MgTaCo4 in F-43m | r2SCAN | DOS(EF) 0.99 per eV per atom
InSb4Te7 in P-3m1 | r2SCAN+rVV10 | DOS(EF) 0.26 per eV per atom
MnFeB in Cmcm | r2SCAN | DOS(EF) 0.44 per eV per atom
MoRh4Pt2 in P1 | r2SCAN | DOS(EF) 0.84 per eV per atom
HfTa2Sn in P21/m | r2SCAN | DOS(EF) 0.57 per eV per atom
Cu2AgZn in Pmmn | r2SCAN | DOS(EF) 0.25 per eV per atom
Sc2BiS in R-3m | r2SCAN | DOS(EF) 0.52 per eV per atom
SrYPd2In4 in Amm2 | r2SCAN | DOS(EF) 0.49 per eV per atom
Hf8C4ON3 in R-3m | r2SCAN | DOS(EF) 0.18 per eV per atom
Ir3In2S2 in R-3m | r2SCAN | DOS(EF) 0.55 per eV per atom
VAuGa in C2/m | r2SCAN | DOS(EF) 0.32 per eV per atom
TiZn16 in Cmcm | r2SCAN | DOS(EF) 0.24 per eV per atom
RhPt2Bi4 in C2/m | r2SCAN | DOS(EF) 0.44 per eV per atom
Pt3ZnB in R-3m | r2SCAN | DOS(EF) 0.17 per eV per atom
Sr4LaAg5 in P4/mmm | r2SCAN | DOS(EF) 0.88 per eV per atom
Ta2P5 in Pnma | r2SCAN | DOS(EF) 0.43 per eV per atom
V4AlC3 MAX phase in P63/mmc | r2SCAN | DOS(EF) 0.39 per eV per atom
Zr4CoAg in P4/mmm | r2SCAN | DOS(EF) 0.50 per eV per atom
MgIn12Bi6 in R-3m | r2SCAN+rVV10 | DOS(EF) 0.53 per eV per atom
Ni2CoPdTe6 in R3 | r2SCAN | DOS(EF) 0.55 per eV per atom
Ti2NiIr2CuGa2 in P-4m2 | r2SCAN | DOS(EF) 0.43 per eV per atom
LaOTeS2 in P4/nmm | r2SCAN | DOS(EF) 0.15 per eV per atom
La4C2Br5 in Immm | r2SCAN+rVV10 | DOS(EF) 0.18 per eV per atom
KMnZrSe3 in Cmcm | r2SCAN+rVV10 | DOS(EF) 0.28 per eV per atom